First-principles data

When Co2 Hf3 Mn1 (P4/mmm) is calculated with DFT (r2SCAN), the maximum ρλ over the transport axes is 15.1 ×10⁻¹⁶ Ω m² and the charge-current spin polarization Pj is 30 %.

When Al1 Au3 Y1 (P2_1/m) is calculated with DFT (r2SCAN), the maximum ρλ over the transport axes is 26.4 ×10⁻¹⁶ Ω m².

When EuIr2Ge2 (I4/mmm) is calculated with DFT (r2SCAN), the maximum ρλ over the transport axes is 23.6 ×10⁻¹⁶ Ω m² and the charge-current spin polarization Pj is -13 %.

We ran DFT (r2SCAN) on Ca2Pd2Cu4P5 (I4/mmm) and found that its maximum ρλ over the transport axes is 23.1 ×10⁻¹⁶ Ω m².

We ran DFT (r2SCAN) on Pt2 Y2 Zr1 (P4/mbm) and found that its maximum ρλ over the transport axes is 22.7 ×10⁻¹⁶ Ω m².

When Mn1 Ru2 Ti3 (P4/mmm) is calculated with DFT (r2SCAN), the maximum ρλ over the transport axes is 73.7 ×10⁻¹⁶ Ω m².

We ran DFT (r2SCAN) on Nb12 Sb1 Sn3 (Pmmm) and found that its maximum ρλ over the transport axes is 13.5 ×10⁻¹⁶ Ω m².

We ran DFT (r2SCAN) on Ga1 Ni4 Ti1 (C2/m) and found that its maximum ρλ over the transport axes is 14.4 ×10⁻¹⁶ Ω m².